Compound  System  Functional  Remark  Hf 4f7/2 binding energy shift relative to the substrate peak [eV]
bare monoclinic HfO2(001)  surface Hf atom (bonded to 4 O, and to C of the adsorbate; 0.8 Å below the adsorbate-free surface's top heavy atom) beside reacted AlMe3 (split into C2H6Al (on Hf and O) and CH3 (on Hf)), coverage 0.95 per nm²  HSE06 ΔSCF on r²SCAN+rVV10 geometries  its lab check passed, but had no case like this; the surface is metastable, as it has a lower form; other products may be lower; less sure for a transition metal in a compound  -0.38